DFT results

Within LAK, the O site occupied by Cl in a stack of amorphous HfO2 between two TiN(001) contacts with an extra 5.2 O per nm² (in the a-HfO2 dielectric, 9.6 Å from the terminating plane of the electrode at interface 1, first shell of 4 Hf, density per area 8.6×10¹³ cm⁻²) (remark: one site in one model) is found to have a formal charge state of the defect at the electrode's EF of 1 e, an electron transfer to the electrode from the defect (QTAIM/Bader), number of electrons of 0.34 and a net Bader charge of the Cl atom of -0.72 e.